First-principles data

Ga5PAs3Sb (Imm2) was studied in LAK, where its directionally averaged hole effective mass (harmonic mean) equals 0.165 m₀.
orthorhombic Mg4MnSe2Te3 (Imm2) was studied in HSE06 (remark: not the ground state; doubtful), where its directionally averaged hole effective mass (harmonic mean) equals 0.529 m₀.
monoclinic In2AlP2Sb (Cm) was studied in mBJ, where its directionally averaged hole effective mass (harmonic mean) equals 0.436 m₀.
Within LDA, monoclinic Na2TlInBr4 (P2/m) is found to have a directionally averaged hole effective mass (harmonic mean) of 0.653 m₀.
tetragonal LiGaS2 (I-42d) was studied in TASK, where its directionally averaged hole effective mass (harmonic mean) equals 0.697 m₀.
Within rVV10, monoclinic Ga4TeSe2S (Cm) is found to have a directionally averaged hole effective mass (harmonic mean) of 0.274 m₀, an arithmetic mean of the Voigt and Reuss shear moduli of 17.08 GPa, a Hill-averaged Young's modulus of 42.97 GPa, a highest zone-center phonon frequency of the computed cell of 290.9 1/cm and a Poisson's ratio from the Hill-averaged bulk and shear moduli of 0.258.
Within r2SCAN+D3(BJ)-ATM, Zn2HfSnO6 (R3) (remark: doubtful) is found to have a directionally averaged hole effective mass (harmonic mean) of 2.165 m₀.
Within BEEF-vdW, trigonal Hf2CN4 (P-3m1) is found to have a directionally averaged hole effective mass (harmonic mean) of 1.247 m₀.
Within PBEsol, K2Pt3Se4 (Fmmm) is found to have a directionally averaged hole effective mass (harmonic mean) of 0.493 m₀, an arithmetic mean of the Voigt and Reuss shear moduli of 7.41 GPa, a Hill-averaged Young's modulus of 20.11 GPa, a Poisson's ratio from the Hill-averaged bulk and shear moduli of 0.357 and a speed of sound (longitudinal, polycrystalline) of 2.171 km/s.
Within r2SCAN, K4HClBr2 (P2/m) (remark: doubtful) is found to have a directionally averaged hole effective mass (harmonic mean) of 5.280 m₀.
Within PBEsol, tetragonal MgZn2SSe2 (I-4m2) is found to have a directionally averaged hole effective mass (harmonic mean) of 0.348 m₀, an arithmetic mean of the Voigt and Reuss shear moduli of 22.93 GPa, a Hill-averaged Young's modulus of 61.33 GPa, an elastic stiffness constant C11 of 103.7 GPa and an elastic stiffness constant C12 of 30.68 GPa.
Within PBEsol, trigonal BaInSnH (P3m1) is found to have a directionally averaged hole effective mass (harmonic mean) of 0.092 m₀, an arithmetic mean of the Voigt and Reuss shear moduli of 28.46 GPa, a Hill-averaged Young's modulus of 68.59 GPa, an elastic stiffness constant C11 of 100.8 GPa and an elastic stiffness constant C12 of 26.62 GPa.
rhombohedral SrAg2PbCl6 (R-3) was studied in PBEsol (remark: doubtful), where its directionally averaged hole effective mass (harmonic mean) equals 2.353 m₀.
monoclinic ZnTa2O6 (C2) was studied in HSE06, where its directionally averaged hole effective mass (harmonic mean) equals 1.858 m₀, its arithmetic mean of the Voigt and Reuss shear moduli equals 58.19 GPa, its Hill-averaged Young's modulus equals 148.9 GPa, its highest zone-center phonon frequency of the computed cell equals 908.7 1/cm, its Poisson's ratio from the Hill-averaged bulk and shear moduli equals 0.280 and its speed of sound (longitudinal, polycrystalline) equals 4.968 km/s.
Within r2SCAN, tetragonal TlNaCdSnS4 (I-4) is found to have a directionally averaged hole effective mass (harmonic mean) of 1.984 m₀.
monoclinic SrCd2Br5Cl (Cm) was studied in AM05 (remark: doubtful), where its directionally averaged hole effective mass (harmonic mean) equals 2.694 m₀.
Ga5As4Sb (I-4m2) was studied in rMGGAC, where its directionally averaged hole effective mass (harmonic mean) equals 0.193 m₀.
Sr2PbO4 (Cmce) was studied in PBEsol (remark: doubtful), where its directionally averaged hole effective mass (harmonic mean) equals 0.753 m₀.
Within rVV10, orthorhombic Br3F (Cmc2_1) is found to have a directionally averaged hole effective mass (harmonic mean) of 2.073 m₀.
Within PBEsol, BeZnS2 (Pmn21) (remark: doubtful) is found to have a directionally averaged hole effective mass (harmonic mean) of 0.710 m₀.
tetragonal Rb5CuO2Te (P4/mmm) was studied in mBEEF (remark: doubtful), where its directionally averaged hole effective mass (harmonic mean) equals 3.187 m₀.
monoclinic Mg2BN2I (C2/c) was studied in r2SCAN, where its directionally averaged hole effective mass (harmonic mean) equals 1.365 m₀.
Within rev-vdW-DF2, rhombohedral Ba2SrCaBi2Br2 (R3m) (remark: doubtful) is found to have a directionally averaged hole effective mass (harmonic mean) of 1.223 m₀.
Within AM05, NaAlS2 (R-3m) (remark: doubtful) is found to have a directionally averaged hole effective mass (harmonic mean) of 0.748 m₀.
rhombohedral ordered AlSe0.5S0.5 (R3m) was studied in PBEsol+D3, where its directionally averaged hole effective mass (harmonic mean) equals 0.457 m₀, its arithmetic mean of the Voigt and Reuss shear moduli equals 21.31 GPa, its Hill-averaged Young's modulus equals 53.16 GPa, its elastic stiffness constant C11 equals 104.4 GPa and its elastic stiffness constant C12 equals 28.18 GPa.
Within LDA, monoclinic Hf3TiN4Br4 (Pm) is found to have a directionally averaged hole effective mass (harmonic mean) of 1.162 m₀.
Y2Na2S2TeSe (Amm2) was studied in HSE06, where its directionally averaged hole effective mass (harmonic mean) equals 0.379 m₀ and its enthalpy of mixing ΔH_mix from the Cmmm end members YNaSSe and YNaSTe equals 2.833 meV atom⁻¹.
Within HLE17, monoclinic B5P2AsSb2 (C2) is found to have a directionally averaged hole effective mass (harmonic mean) of 0.320 m₀.
Within SCAN, tetragonal AgCuAl2Te4 (I-42m) is found to have a directionally averaged hole effective mass (harmonic mean) of 0.251 m₀.
tetragonal Rb2SrCdAs2 (P-4m2) was studied in MN15-L (remark: doubtful), where its directionally averaged hole effective mass (harmonic mean) equals 0.903 m₀.
Within PBEsol, Sr2MgP2 (Cmc21) is found to have a directionally averaged hole effective mass (harmonic mean) of 0.561 m₀, an arithmetic mean of the Voigt and Reuss shear moduli of 29.88 GPa, a Hill-averaged Young's modulus of 74.01 GPa, a highest zone-center phonon frequency of the computed cell of 327.2 1/cm, a Poisson's ratio from the Hill-averaged bulk and shear moduli of 0.238 and a speed of sound (longitudinal, polycrystalline) of 5.118 km/s.
triclinic Al2SnSi3O11 (P1) was studied in rVV10, where its directionally averaged hole effective mass (harmonic mean) equals 3.664 m₀, its arithmetic mean of the Voigt and Reuss shear moduli equals 30.82 GPa, its Hill-averaged Young's modulus equals 77.98 GPa, its highest zone-center phonon frequency of the computed cell equals 1056 1/cm and its Poisson's ratio from the Hill-averaged bulk and shear moduli equals 0.265.